Relaxed structures from a DFT study of a Si vacancy near the interface of nitrided SiO2 on the polar faces of 4H-SiC

They can include metastable forms and reference structures, such as a clean host or a free molecule. Learned potentials proposed many of the starting structures, and made any amorphous part.

A periodic cell (C166H6N26O124Si243, charge -1, net moment 1 μB), relaxed in HSE06:
565
Lattice="10.6704 11.089 0 -11.524 11.089 0 -0.4669 -0.38 26.8402" pbc="T T T"
C -3.556 11.738 0.582
C 7.572 11.751 0.56
C 3.264 7.277 0.71
C 0.178 7.928 0.7
C 1.6 13.093 0.726
C 2.645 18.462 0.743
C -0.961 2.891 0.834
C -4.832 6.518 0.783
N 8.057 8.628 0.791
C -9.473 13.197 0.751
C -1.424 13.963 0.824
C 0.787 16.008 0.827
C -5.273 17.519 0.765
C 1.188 5.061 0.897
N -2.746 8.762 0.926
N -5.709 9.568 0.923
N 5.328 9.564 0.887
N -0.571 10.938 0.929
N 4.571 12.459 0.947
N -1.883 5.805 1.041
N 2.421 10.225 0.967
N -8.58 10.372 1.017
N -6.51 12.477 0.979
N -4.467 14.647 1
N 6.653 14.686 1
N -7.362 15.36 1.006
N 3.738 15.379 0.993
N -2.395 16.8 0.995
N -0.81 22.004 1.119
Si 7.092 9.898 1.216
Si -0.674 17.172 1.17
Si 5.017 7.843 1.285
Si -6.172 7.878 1.326
Si 1.975 8.53 1.348
Si -1.07 9.262 1.325
Si -4.009 9.98 1.304
Si -1.813 12.18 1.34
Si 2.927 5.514 1.448
Si -3.092 7.06 1.435
Si 4.117 10.74 1.382
Si -6.922 10.791 1.434
Si 1.137 11.378 1.383
Si 9.322 12.138 1.36
Si -4.847 12.969 1.394
Si 6.26 12.962 1.363
Si -7.76 13.689 1.411
Si 3.325 13.667 1.377
Si 0.328 14.335 1.434
Si -2.804 15.167 1.448
Si 2.452 16.607 1.431
Si -3.569 18.158 1.356
Si 0.759 3.336 1.459
Si -2.337 4.105 1.459
Si -0.19 6.24 1.493
Si -9.854 11.506 1.472
Si -5.715 15.837 1.452
Si 5.387 15.855 1.459
Si 1.388 19.93 1.53
C -0.595 20.732 1.772
C -0.524 17.438 3.101
C -1.275 20.425 3.128
C -6.113 7.777 3.234
C 4.999 7.771 3.206
C 1.988 8.489 3.246
C -0.977 9.225 3.235
C -3.966 10.017 3.226
C 7.14 10.027 3.182
C -1.844 12.204 3.241
C 9.273 12.229 3.246
C 0.751 3.345 3.324
C -2.27 4.079 3.324
C 2.883 5.567 3.316
C -0.129 6.285 3.342
C -3.129 7.046 3.306
C 4.135 10.733 3.27
C -6.926 10.751 3.317
C 1.144 11.459 3.271
C -4.799 12.939 3.283
C 6.284 12.937 3.256
C -7.787 13.696 3.304
C 3.28 13.678 3.271
C 0.314 14.41 3.293
C -2.695 15.159 3.309
C -5.659 15.917 3.319
C 5.418 15.912 3.322
C 2.441 16.659 3.295
C -3.528 18.144 3.257
C 1.608 19.645 3.349
C -9.879 11.534 3.352
Si 6.721 8.3 3.834
Si 8.859 10.485 3.801
Si -0.973 15.686 3.841
Si -1.797 18.674 3.762
Si 0.317 1.623 3.925
Si 2.463 3.837 3.938
Si -0.554 4.56 3.942
Si -3.549 5.318 3.937
Si 4.593 6.068 3.91
Si 1.588 6.784 3.922
Si -1.415 7.53 3.925
Si -4.403 8.289 3.886
Si -7.357 9.025 3.927
Si 3.715 9 3.867
Si 0.72 9.729 3.887
Si -2.258 10.474 3.872
Si -5.226 11.232 3.925
Si 5.862 11.214 3.874
Si 2.858 11.954 3.902
Si -0.133 12.687 3.898
Si -3.106 13.437 3.914
Si 7.979 13.432 3.902
Si -6.076 14.189 3.926
Si 4.997 14.168 3.905
Si 2.02 14.92 3.908
Si -3.949 16.432 3.911
Si 4.144 17.152 3.913
Si 1.159 17.907 3.863
Si -10.318 9.807 3.964
Si -8.191 11.991 3.964
C 8.853 10.474 5.731
C -0.964 15.691 5.747
C -1.809 18.654 5.707
C 0.308 1.618 5.811
C 2.455 3.838 5.821
C -0.548 4.57 5.82
C -3.542 5.321 5.817
C 4.586 6.066 5.801
C 1.588 6.79 5.812
C -1.41 7.534 5.81
C -4.399 8.28 5.793
C 6.701 8.284 5.756
C -7.365 9.015 5.822
C 3.713 9.003 5.778
C 0.728 9.734 5.785
C -2.256 10.476 5.775
C -5.231 11.231 5.819
C 5.852 11.225 5.783
C -8.207 11.977 5.845
C 2.862 11.963 5.795
C -0.127 12.7 5.786
C -3.1 13.443 5.801
C 7.987 13.436 5.795
C -6.076 14.19 5.813
C 5.005 14.18 5.794
C 2.023 14.927 5.792
C -3.956 16.422 5.796
C 4.151 17.155 5.801
C 1.158 17.89 5.771
C 0.322 20.854 5.836
Si 0.742 3.342 6.425
Si -2.264 4.079 6.412
Si 2.885 5.569 6.422
Si -0.126 6.304 6.419
Si -3.117 7.045 6.428
Si -6.096 7.782 6.436
Si 5.007 7.788 6.408
Si 2.013 8.513 6.424
Si -0.976 9.255 6.42
Si -3.96 9.995 6.425
Si 7.141 9.996 6.384
Si 4.146 10.728 6.407
Si -9.925 11.481 6.434
Si 1.156 11.461 6.399
Si -1.829 12.199 6.402
Si 9.268 12.192 6.39
Si 6.281 12.943 6.414
Si -4.803 12.956 6.433
Si -7.779 13.704 6.438
Si 3.3 13.69 6.406
Si 0.307 14.44 6.382
Si -2.677 15.189 6.381
Si -5.657 15.924 6.42
Si 5.422 15.91 6.422
Si 2.442 16.659 6.4
Si -0.553 17.418 6.37
Si -3.522 18.155 6.372
Si 1.592 19.607 6.43
Si -1.395 20.354 6.396
Si -6.937 10.737 6.45
C -1.404 1.102 8.273
C 0.743 3.343 8.306
C -2.267 4.089 8.285
C -5.249 4.822 8.313
C 2.886 5.568 8.302
C -0.129 6.311 8.296
C -3.112 7.043 8.322
C -6.098 7.776 8.326
C 5 7.783 8.305
C -9.083 8.511 8.329
C 2.01 8.514 8.324
C -0.974 9.26 8.314
C -3.964 9.993 8.317
C 7.134 9.998 8.289
C -6.947 10.732 8.34
C 4.142 10.729 8.307
C -9.93 11.465 8.306
C 1.159 11.456 8.279
C -1.83 12.194 8.279
C -4.809 12.957 8.321
C 6.281 12.952 8.306
C -7.78 13.704 8.313
C 3.307 13.696 8.286
C 0.307 14.436 8.272
C -2.685 15.187 8.263
C -5.665 15.919 8.312
C 2.451 16.658 8.285
C -0.559 17.41 8.26
C -3.527 18.144 8.284
C -1.4 20.352 8.298
Si -1.001 2.837 8.864
Si -3.965 3.592 8.933
Si 1.172 5.101 8.894
Si -1.824 5.804 8.935
Si -4.821 6.544 8.949
Si -2.679 8.771 8.945
Si 5.428 9.5 8.934
Si 2.434 10.239 8.949
Si -11.636 10.985 8.933
Si -0.539 10.985 8.934
Si -3.531 11.72 8.939
Si 7.563 11.718 8.926
Si 4.571 12.457 8.931
Si -9.479 13.177 8.901
Si 1.607 13.173 8.873
Si -1.428 13.933 8.853
Si -4.381 14.691 8.928
Si 3.716 15.42 8.94
Si 0.735 16.194 8.87
Si -2.249 16.903 8.911
Si -5.237 17.646 8.928
Si -0.132 19.115 8.941
Si -3.105 19.866 8.925
Si -7.806 7.279 8.958
Si 3.297 7.285 8.953
Si 0.298 8.023 8.953
Si -5.67 9.494 8.959
Si -8.661 10.237 8.964
Si -6.518 12.463 8.953
Si -7.368 15.427 8.954
C -1.009 2.836 10.714
C 1.619 13.161 10.736
C -1.436 13.928 10.704
C 0.739 16.203 10.736
C -3.957 3.599 10.828
C 1.172 5.112 10.755
C -1.821 5.801 10.836
C -4.819 6.544 10.844
C -2.679 8.78 10.837
C 5.418 9.488 10.838
C -11.63 10.994 10.84
C -0.533 10.994 10.838
C -3.532 11.724 10.834
C 7.564 11.725 10.825
C -6.526 12.459 10.845
C 4.566 12.458 10.828
C -9.471 13.161 10.759
C -4.378 14.692 10.825
C -2.247 16.895 10.819
C -5.24 17.64 10.829
C -3.106 19.872 10.824
C -7.814 7.271 10.865
C 3.285 7.275 10.862
C 0.283 8.019 10.862
C -5.679 9.483 10.857
C -8.67 10.23 10.874
C 2.425 10.232 10.861
C -7.369 15.425 10.862
C 3.72 15.421 10.851
C -0.145 19.109 10.854
Si 0.735 3.339 11.143
Si 0.307 14.429 11.129
Si -1.387 1.145 11.431
Si -2.229 4.064 11.434
Si -3.104 7.048 11.434
Si 7.122 10.002 11.444
Si -1.811 12.238 11.429
Si -4.818 12.968 11.439
Si 6.274 12.963 11.432
Si -2.653 15.159 11.426
Si -3.527 18.142 11.425
Si -5.232 4.822 11.475
Si 2.85 5.547 11.491
Si -0.117 6.279 11.489
Si -6.109 7.75 11.495
Si 4.992 7.756 11.484
Si -9.111 8.495 11.486
Si 1.988 8.498 11.482
Si -0.976 9.283 11.473
Si -3.973 10.001 11.455
Si -6.953 10.728 11.466
Si 4.142 10.728 11.452
Si -9.931 11.487 11.504
Si 1.165 11.488 11.493
Si -7.813 13.696 11.466
Si 3.277 13.692 11.45
Si -5.65 15.919 11.473
Si 2.416 16.632 11.483
Si -0.546 17.369 11.478
Si -1.404 20.372 11.47
C 0.734 3.333 12.867
C 0.309 14.421 12.854
C -1.369 1.173 13.331
C -3.097 7.06 13.298
C -3.986 10.012 13.34
C 7.11 10.012 13.331
C 4.136 10.713 13.344
C -1.794 12.265 13.328
C -4.836 12.979 13.308
C 6.256 12.975 13.303
C -2.617 15.142 13.346
C -3.521 18.151 13.292
C -2.194 4.051 13.352
C -5.192 4.831 13.391
C 2.826 5.506 13.43
C -0.127 6.254 13.442
C -6.129 7.721 13.417
C 4.971 7.724 13.409
C -9.13 8.483 13.373
C 1.968 8.486 13.369
C -0.985 9.316 13.382
C -6.959 10.713 13.355
C -7.834 13.707 13.373
C 3.26 13.703 13.361
C -5.613 15.925 13.39
C 2.395 16.592 13.424
C -0.554 17.342 13.436
C -1.412 20.403 13.383
C -9.932 11.509 13.492
C 1.165 11.509 13.482
Si 0.358 1.843 13.888
Si -2.692 2.359 13.918
Si 2.211 3.74 13.882
Si -0.374 4.385 13.893
Si -3.433 5.333 13.917
Si -7.415 8.982 13.929
Si 3.684 8.984 13.923
Si -2.293 10.56 13.939
Si 8.801 10.557 13.937
Si -5.266 11.255 13.941
Si 5.827 11.252 13.934
Si -0.067 12.933 13.879
Si -3.114 13.452 13.918
Si 1.784 14.826 13.872
Si -0.798 15.474 13.883
Si -3.853 16.425 13.916
Si -1.419 7.586 13.95
Si -4.397 8.266 13.966
Si 6.702 8.267 13.958
Si -8.188 11.982 14.002
Si 2.907 11.98 13.993
Si -6.099 14.222 13.986
Si 4.993 14.216 13.982
Si -1.845 18.673 13.952
Si -6.548 5.96 14.051
Si 4.556 5.964 14.053
Si 1.567 6.735 14.082
Si -10.379 9.744 14.064
Si 0.718 9.747 14.059
Si 1.137 17.819 14.084
C 0.733 3.302 15.179
C 0.308 14.391 15.168
H -4.381 8.261 15.446
H 6.72 8.263 15.438
O -3.138 5.458 15.529
O 3.482 8.94 15.546
O -3.554 16.546 15.529
O -2.715 2.192 15.557
O -7.615 8.937 15.552
O -2.545 10.749 15.573
O 8.541 10.743 15.571
O -7.881 12.064 15.625
O 3.208 12.059 15.617
O -3.131 13.286 15.558
O 4.557 5.675 15.694
N -1.593 7.783 15.662
N -5.22 11.508 15.683
N 5.866 11.503 15.678
N -6.145 14.198 15.749
N 4.94 14.191 15.745
O 4.114 16.756 15.691
N -2.015 18.865 15.668
N 0.733 9.432 15.805
N 0.309 20.515 15.81
N 1.629 6.802 15.864
N 1.199 17.881 15.869
Si 7.486 11.847 16.181
Si -3.6 11.852 16.185
H 0.716 3.274 16.267
Si -8.971 8.434 16.285
Si 2.125 8.446 16.283
Si -6.464 12.56 16.283
Si 4.622 12.554 16.283
H 0.291 14.362 16.255
Si -2.109 6.327 16.422
Si -2.528 17.41 16.432
O -0.74 5.453 16.693
Si -0.62 8.782 16.687
Si -6.505 15.585 16.733
Si 4.58 15.578 16.729
O -1.159 16.537 16.713
Si -1.044 19.867 16.692
Si 0.604 6.266 17.178
Si 0.183 17.352 17.198
O -4.975 5.172 17.699
O -2.879 6.772 17.741
O 0.024 7.693 17.717
O -5.395 16.263 17.714
O -0.4 18.782 17.726
O -8.521 8.426 17.815
O 2.569 8.459 17.814
O -1.324 9.699 17.817
O -3.612 11.962 17.765
O 7.47 11.959 17.759
O -7.593 15.017 17.838
O 3.499 15.014 17.843
O -3.298 17.85 17.753
O -1.743 20.795 17.817
O -6.618 12.604 17.898
O 4.464 12.602 17.899
Si -4.225 6.347 18.509
Si -4.642 17.432 18.532
O 1.134 5.663 18.61
O 0.717 16.761 18.64
O -5.147 7.67 18.672
O 5.967 7.668 18.698
Si -7.522 13.669 18.749
O 0.277 0.668 18.827
O -0.147 11.74 18.821
Si 3.563 13.666 18.756
O -9.006 13.073 18.953
O 2.078 13.073 18.962
Si -1.086 10.471 19.211
Si 10.009 10.484 19.209
O -5.07 10.331 19.302
O 6.021 10.331 19.307
Si -3.904 11.465 19.264
Si 7.182 11.467 19.261
Si -8.64 8.855 19.351
Si 2.458 8.858 19.358
O -9.035 10.421 19.366
O 2.071 10.426 19.41
Si -9.804 11.832 19.564
Si 1.283 11.831 19.578
Si -5.568 8.832 19.72
Si 5.532 8.832 19.739
O -2.527 10.828 19.77
O 8.565 10.84 19.761
O -3.669 5.812 19.919
O -4.09 16.896 19.946
Si 0.662 6.38 20.031
O -7.156 8.777 19.971
O 3.941 8.762 19.974
O -0.977 6.217 20.133
O 1.42 7.835 20.081
O -4.11 12.802 20.14
O 6.969 12.809 20.128
O -1.41 17.299 20.107
Si 0.225 17.484 20.056
O 0.996 18.934 20.095
O -6.895 13.856 20.215
O 4.172 13.858 20.231
O -0.382 9.819 20.555
O -0.814 20.922 20.556
O -2.194 3.879 20.837
Si -2.314 5.507 20.75
Si -2.727 16.59 20.767
O -2.612 14.96 20.866
O -4.88 8.437 21.118
O 6.212 8.46 21.144
O -10.101 11.96 21.162
O 0.954 11.971 21.171
Si -3.203 2.701 21.327
Si -3.614 13.773 21.349
O 1.162 5.666 21.398
O 0.663 16.818 21.473
Si -6.403 13.675 21.741
Si -10.904 10.699 21.825
Si 0.194 10.68 21.83
Si 4.685 13.693 21.754
O -4.988 14.449 21.899
O 6.099 14.476 21.878
O -3.517 10.403 22.147
O 7.612 10.415 22.148
O -2.578 6.083 22.226
O -6.076 12.143 22.174
O 5.016 12.164 22.187
O -2.921 17.182 22.247
O -2.485 1.839 22.493
Si -4.506 9.183 22.483
Si 6.624 9.199 22.503
O -2.893 12.895 22.508
O -7.563 14.171 22.728
O -0.585 0.097 22.751
O -9.878 9.926 22.811
O 1.264 9.923 22.781
O -1.023 11.108 22.777
O 3.553 14.205 22.77
Si 1.265 5.757 23.006
Si -2.579 11.384 23.01
Si 8.527 11.426 23
Si 0.836 16.89 23.076
O -5.812 9.771 23.22
O 5.343 9.807 23.264
O -3.771 8.139 23.426
O 7.375 8.145 23.416
O 1.814 4.337 23.507
Si -3.403 6.583 23.501
O 2.311 6.891 23.465
Si -6.262 11.284 23.533
O 1.389 15.45 23.517
Si -3.765 17.685 23.516
O 1.922 18.009 23.487
Si 4.872 11.315 23.561
O -4.76 5.722 23.703
O -5.1 16.789 23.687
O -0.122 6.08 23.759
O -7.825 11.296 23.84
O 3.308 11.287 23.878
Si 3.171 3.644 24.011
Si 2.728 14.742 24.041
O -0.465 17.236 23.965
Si 2.044 10.339 24.149
Si -9.095 10.375 24.165
O -2.94 11.029 24.565
O 8.192 11.095 24.559
O 4.186 4.673 24.718
O 4.575 7.292 24.655
Si 5.29 5.845 24.822
O -2.486 6.508 24.806
O -6.568 7.32 24.798
Si -8.163 7.544 24.849
Si 2.984 7.497 24.795
O -5.418 11.857 24.807
O 5.724 11.94 24.803
O 3.715 15.778 24.796
O -2.864 17.634 24.832
Si -5.854 5.866 24.872
O 2.56 9.031 24.907
O -8.572 9.08 24.942
Si -1 6.027 25.119
O -10.02 11.245 25.148
O 1.09 11.191 25.12
O -8.872 13.626 25.067
O 2.174 13.615 25.061
O -0.037 2.177 25.248
O -0.512 13.158 25.241
Si -1.458 17.011 25.227
O -2.814 2.338 25.375
O -3.3 13.348 25.379
O -1.658 15.415 25.394
O -1.147 4.455 25.509
Si -3.958 11.856 25.541
Si 7.187 11.923 25.545
Si 1.438 1.671 25.716
Si 0.983 12.699 25.694
Si -1.838 13.885 25.844
Si -1.363 2.89 25.864
O 2.535 6.698 26.138
O -0.331 7.126 26.144
O -5.469 16.894 26.222
O 1.973 17.872 26.182
O -5.028 5.855 26.25
H 0.764 4.683 26.648
H 0.43 15.573 26.582
O -0.949 17.709 26.625
